DFT results

ωB97M-V//ωB97X-D3(BJ) gives formation of the H⁺ fragment ion from gaseous CH3CHFCH3⁺ by neutral loss of CH3CHFCH2 (parent molecule: 2-fluoropropane) (remark: not checked against measurements) a dissociation energy at 0 K of 7.05 eV.

ωB97M-V//ωB97X-D3(BJ) gives the gas-phase dissociation InCpCl2⁻ (rearranged) → InCl2⁻ + Cp (remark: not checked against measurements) a dissociation energy at 0 K of 0.86 eV.

ωB97M-V//ωB97X-D3(BJ) gives the reaction OsCl⁻(g) → Os(g) + Cl⁻(g) (remark: not checked against measurements; includes a large, rough spin-orbit shift) a dissociation energy at 0 K of 1.67 eV.

ωB97M-V//ωB97X-D3(BJ) gives the gas-phase dissociation SiH3(iPr)⁺ → SiH2(iPr)⁺ + H (remark: not checked against measurements) a dissociation energy at 0 K of 1.50 eV.

ωB97M-V//ωB97X-D3(BJ) gives the gas-phase dissociation AlMe3(AsH3)⁺ → AlMe3⁺ + AsH3 (remark: not checked against measurements) a dissociation energy at 0 K of 0.94 eV.

ωB97M-V//ωB97X-D3(BJ) predicts that the gas-phase dissociation CH3I⁻ (in loosely held pieces) → CH2I + H⁻ (remark: not checked against measurements) has a dissociation energy at 0 K of 4.25 eV.

ωB97M-V//ωB97X-D3(BJ) gives the gas-phase dissociation WF5(NEt2)⁺ → WF4(NEt2) + F⁺ (remark: not checked against measurements; the ion is at best metastable) a dissociation energy at 0 K of 12.79 eV.

ωB97M-V//ωB97X-D3(BJ) predicts that the gas-phase reaction SiCl3(OCH2CF3)⁻ → SiCl2(OCH2CF3)⁻ + Cl (remark: not checked against measurements) has a dissociation energy at 0 K of 2.45 eV.

ωB97M-V//ωB97X-D3(BJ) gives the gas-phase dissociation ZrCpH2⁺ → ZrH2 + Cp⁺ (remark: not checked against measurements) a dissociation energy at 0 K of 6.73 eV.

ωB97M-V//ωB97X-D3(BJ) predicts that the gas-phase dissociation Hf(SiH3)(OMe)3⁺ → Hf(OMe)3 + SiH3⁺ (remark: not checked against measurements) has a dissociation energy at 0 K of 2.96 eV.

ωB97M-V//ωB97X-D3(BJ) predicts that the gas-phase dissociation Ir(EtCp)2⁻ → Ir(EtCp)⁻ + EtCp (remark: not checked against measurements) has a dissociation energy at 0 K of 4.03 eV.

ωB97M-V//ωB97X-D3(BJ) gives the gas-phase dissociation Sn(OEt)⁺ → Sn + OEt⁺ (rearranged) (remark: not checked against measurements; an atom's spin-orbit lowering may be too small) a dissociation energy at 0 K of 3.00 eV.

ωB97M-V//ωB97X-D3(BJ) gives the gas-phase dissociation AuMe3(PMe3)⁺ → AuMe2(PMe3) + CH3⁺ (remark: not checked against measurements) a dissociation energy at 0 K of 4.69 eV.

ωB97M-V//ωB97X-D3(BJ) predicts that the gas-phase dissociation V(OiPr)2⁺ → V(OiPr) + OiPr⁺ (rearranged) (remark: not checked against measurements) has a dissociation energy at 0 K of 3.49 eV.

ωB97M-V//ωB97X-D3(BJ) predicts that the gas-phase reaction TaOI2⁻ → TaI2⁻ + O (remark: not checked against measurements; a ground state's spin is unsure) has a dissociation energy at 0 K of 8.11 eV.

ωB97M-V//ωB97X-D3(BJ) predicts that the I⁻ + GaBr dissociation channel of isolated GaBrI⁻ (remark: not checked against measurements) has a dissociation energy at 0 K of 1.08 eV.

ωB97M-V//ωB97X-D3(BJ) gives the gas-phase dissociation SiH3(OEt)⁺ → SiH2(OEt) + H⁺ (remark: not checked against measurements) a dissociation energy at 0 K of 7.50 eV.

ωB97M-V//ωB97X-D3(BJ) predicts that bond cleavage in isolated Sb(SiH3)2⁻ giving Sb(SiH3) + SiH3⁻ (remark: not checked against measurements) has a dissociation energy at 0 K of 2.99 eV.

ωB97M-V//ωB97X-D3(BJ) predicts that the I⁻ + SbH2 dissociation channel of isolated SbH2I⁻ (remark: not checked against measurements) has a dissociation energy at 0 K of 0.43 eV.

ωB97M-V//ωB97X-D3(BJ) gives the gas-phase dissociation SiF2(OEt)⁺ → SiF(OEt) + F⁺ (remark: not checked against measurements) a dissociation energy at 0 K of 14.14 eV.

ωB97M-V//ωB97X-D3(BJ) predicts that the reaction ZnHI⁺(g) → ZnI⁺(g) + H(g) (remark: not checked against measurements) has a dissociation energy at 0 K of 2.06 eV.

ωB97M-V//ωB97X-D3(BJ) gives the dissociation of gas-phase ZrO⁺ into Zr⁺ and O (remark: not checked against measurements; an atom's spin-orbit lowering may be too small) a dissociation energy at 0 K of 7.48 eV.

ωB97M-V//ωB97X-D3(BJ) predicts that the gas-phase dissociation Lu(OH)⁺ → Lu⁺ + OH (remark: not checked against measurements) has a dissociation energy at 0 K of 4.50 eV.

ωB97M-V//ωB97X-D3(BJ) predicts that the gas-phase dissociation BH2(OtBu)⁺ → BH(OtBu) + H⁺ (remark: not checked against measurements) has a dissociation energy at 0 K of 8.15 eV.

ωB97M-V//ωB97X-D3(BJ) predicts that the gas-phase dissociation SiCl3(OMe)⁺ → SiCl3⁺ + OCH3 (remark: not checked against measurements) has a dissociation energy at 0 K of 2.18 eV.

ωB97M-V//ωB97X-D3(BJ) gives the gas-phase dissociation ZnMe(OSiH3)⁺ → Zn(OSiH3)⁺ + CH3 (remark: not checked against measurements) a dissociation energy at 0 K of 2.20 eV.

ωB97M-V//ωB97X-D3(BJ) gives the Br⁻ + SiF3 dissociation channel of isolated SiF3Br⁻ (remark: not checked against measurements) a dissociation energy at 0 K of 1.39 eV.

ωB97M-V//ωB97X-D3(BJ) gives the reaction ZrF3Cl⁺(g) → ZrF2Cl⁺(g) + F(g) (remark: not checked against measurements) a dissociation energy at 0 K of 2.67 eV.

ωB97M-V//ωB97X-D3(BJ) gives the gas-phase reaction RuO2H⁻ → RuO2⁻ + H (remark: not checked against measurements) a dissociation energy at 0 K of 3.15 eV.

ωB97M-V//ωB97X-D3(BJ) gives the breakup of free BH2(CF3)⁺ into the CF3⁺ fragment ion and its neutral partner BH2 (remark: not checked against measurements) a dissociation energy at 0 K of 1.85 eV.

ωB97M-V//ωB97X-D3(BJ) predicts that bond cleavage in isolated ScCl2(NCO)⁻ giving ScCl2 + NCO⁻ (remark: not checked against measurements; unsure, as CCSD(T) disagrees) has a dissociation energy at 0 K of 3.58 eV.

ωB97M-V//ωB97X-D3(BJ) gives the gas-phase dissociation MoCl(PMe3)⁻ → Mo(PMe3) + Cl⁻ (remark: not checked against measurements; a ground state's spin is unsure) a dissociation energy at 0 K of 1.94 eV.